## ordered LiBr0.5Cl0.5 in P4/mmm, tetragonal
PBEsol results
average high-frequency dielectric constant: 3.307
long-wavelength index of refraction (isotropic average): 1.819
linear birefringence (e-ray index minus o-ray index): -0.008

## ordered Mg0.25Cd0.5Zn0.25Se in I-4, tetragonal
PBEsol results
remark: doubtful
average high-frequency dielectric constant: 6.745
long-wavelength index of refraction (isotropic average): 2.597